Simulation summary

Calculations on Pt_4 cluster on β-Si3N4(10-10) with 4.5 NH2 and 4.5 NH groups per nm² (lowest-energy geometry found, no chemical reaction with the support) with r2SCAN+rVV10 (remark: this method missed its lab check; an atom lies within the surface; rests on an intact structure that is metastable against reacting with the surface; the flat form isn't level) yield a binding energy per atom against isolated adatoms (positive if bound) of 1.40 eV.
With DFT (PBEsol), we obtain for a 2-atom Ti cluster on bare C54-TiSi2(001) (lowest form found, including any reaction with the surface) (remark: the same calculation in r2SCAN+rVV10 missed its lab check; may include a change of the surface itself; it reacts with the surface, and a lower structure may well be missing; the thin slab distorts; the surface is metastable, as it has a lower form) a binding energy per atom against isolated adatoms (positive if bound) of -1.09 eV, an energy per atom relative to the bulk metal of -0.48 eV and a binding energy per atom against free atoms (positive if bound) of 6.31 eV.
Calculations on W_6 cluster on hydroxylated α-Al2O3(0001) with 15.3 bridging OH groups per nm² (lowest-energy geometry found, no chemical reaction with the support) with rev-vdW-DF2 (remark: the same calculation in r2SCAN+rVV10 missed its lab check; the intact adatom is only metastable; rests on an intact structure that is metastable against reacting with the surface) yield a binding energy per atom against isolated adatoms (positive if bound) of 4.16 eV.
Calculations on an adsorbed 4-atom Mn cluster on hydroxylated monoclinic-phase HfO2(-111) carrying 2.3 terminal and 2.3 bridging OH per nm² (lowest-energy geometry found, no chemical reaction with the support) with r2SCAN+rVV10 (remark: this method missed its lab check; rests on an intact structure that is metastable against reacting with the surface) yield a binding energy per atom against isolated adatoms (positive if bound) of 0.59 eV, an energy to detach one atom as an isolated adatom of 0.96 eV, a binding energy per atom against free atoms (positive if bound) of 1.95 eV and an energy to split into adsorbed clusters of 2 and 2 atoms of 0.33 eV.
Calculations on the m-WO3(001)-supported Mo_4 cluster (bare support) (lowest-energy geometry found, no chemical reaction with the support) with rev-vdW-DF2 (remark: the same calculation in r2SCAN+rVV10 missed its lab check; an atom lies within the surface; rests on an intact structure that is metastable against reacting with the surface) yield a binding energy per atom against isolated adatoms (positive if bound) of -0.17 eV.
Calculations on a 6-atom Mn cluster on monolayer MoTe2 (lowest form found, unreacted with the surface) with HSE06+D3(BJ)//r2SCAN+rVV10 (remark: the same calculation in r2SCAN+rVV10 missed its lab check; an atom lies within the surface; includes the cost of raising sunken adatoms to the surface; rests on an intact structure that is metastable against reacting with the surface) yield a binding energy per atom against isolated adatoms (positive if bound) of -0.24 eV.
With r2SCAN+rVV10, we obtain for a 4-atom Ru cluster on bare GaN(10-10) (lowest form found, unreacted with the surface) (remark: this method missed its lab check; the intact adatom is only metastable; a larger cell may hold a lower, longer shape) a binding energy per atom against isolated adatoms (positive if bound) of 1.38 eV and an energy to detach one atom as an isolated adatom of 2.03 eV.
Calculations on a 4-atom antimony nucleus on the clean MgO(100) surface (lowest-energy geometry found, no chemical reaction with the support) with DFT (PBEsol) (remark: the same calculation in r2SCAN+rVV10 missed its lab check) yield a binding energy per atom against isolated adatoms (positive if bound) of 1.96 eV, an energy to detach one atom as an isolated adatom of 3.04 eV, a binding energy per atom against free atoms (positive if bound) of 2.72 eV and an energy to split into adsorbed clusters of 2 and 2 atoms of 2.82 eV.